DFT results

compound & space group & system & theory & result \\
\hline
Rh2NiAl & P4/mmm & neutral N interstitial, 32-atom cell & DFT-PBEsol & average DOS within approximately ±0.4 eV of the Fermi level 0.895 states/eV per atom \\
CeOsSi3 & I4mm & (100) surface, 10.4 Å film & mBEEF & calculated energy gap 0.00 eV \\